Calculated properties

LaZr₂CoIr in Cmcm, #63 | DFT-r2SCAN | density of states within about 0.2 eV of the Fermi level: 0.707 states/eV per atom
GeSi3 in Cc, -1.5% uniaxial strain along [100] | GFN1-xTB (tight binding) | density of states within about 0.2 eV of the Fermi level: 0.106 states/eV per atom | energy relative to the unstrained cell: 1.456 meV/atom | uniaxial stress, positive in tension: -1.548 GPa
Ga₄Al₂N₄SbP in Cm, #8, (100) in-plane biaxial strain of -1.5% | r2SCAN+SOC | volume: 14.3 Å³ per atom
ZnC₂N₂S₂ in C2/m, #12 | rVV10 | bulk modulus: 24 GPa